Simulation summary

Crystal, Case, Theory, Remark, log10 of the ratio of the uptake rate on Co(0001) to that on HfO2 at 150 °C, log10 of the ratio of the uptake rate on Co(0001) to that on HfO2 at 250 °C, log10 of the ratio of the uptake rate on Co(0001) to that on HfO2 at 350 °C
clean (0001) surface of cobalt in comparison with amorphous HfO2 bearing 6.7 OH per square nanometer, "initial uptake of tetrakis(dimethylamido)hafnium after the inhibitor 3-hexyne (100 Pa; a layer with a one-molecule gap in each cell wherever it stays), precursor at 10 Pa", transition-state theory on r2SCAN+rVV10 (no better than guessing on published processes), "this method missed its lab check on sticking probabilities; first steps on ideal surfaces, not a film's selectivity; one patch of a glass that a learned potential made; this approach missed its lab check on selectivity; uptake on Co(0001) is rough", -12.3, -11.7, -11.3